First-principles data

[hybrid DFT (HSE06)] magnesium aluminate spinel in Fd3̄m, no. 227, titanium dopant on a magnesium site (TiMg) (remark: this method missed its lab check on levels): zero phonon line (hole capture at charge +1) = 3.59 eV, relaxation energy (hole capture at charge +1) = 1.46 eV, mean phonon energy (hole capture at charge +1) = 87 meV, lower bound on the Huang Rhys factor (hole capture at charge +1) = 16.9, classical barrier to nonradiative capture (hole capture at charge +1) = 0.77 eV, emission peak if radiative (hole capture at charge +1) = 2.13 eV
[hybrid DFT (HSE06)] cubic ordered Mg₀.₂₅Zn₀.₇₅Se in P4̄3m, no. 215, molybdenum dopant on a magnesium site (MoMg), alloy with ordered site occupancies: zero phonon line (electron capture at charge +2) = 1.62 eV, relaxation energy (electron capture at charge +2) = 0.50 eV, mean phonon energy (electron capture at charge +2) = 23 meV, lower bound on the Huang Rhys factor (electron capture at charge +2) = 21.6, classical barrier to nonradiative capture (electron capture at charge +2) = 0.63 eV, emission peak if radiative (electron capture at charge +2) = 1.12 eV